Within r²SCAN, CSi2O6 (C2) is found to have a directionally averaged hole effective mass (harmonic mean) of 2.784 m_e.

Zn3GaN (Pm-3m) was studied in r2SCAN+SOC, where its DOS within ~0.2 eV of EF equals 0.417 states/eV per atom.

Within SevenNet-l3i5 (machine-learned potential), Al5As2Sb3 (I-4m2) (ε_biax = +0.5% in the (001) plane) is found to have a mean atomic volume of 27.9 Å³/atom.

InGa3Se3S (P3m1) (uniaxial strain ε = +1.5% along [1-100]) was studied in PBE0+D3(BJ)-ATM, where its calculated electronic band gap equals 1.89 eV.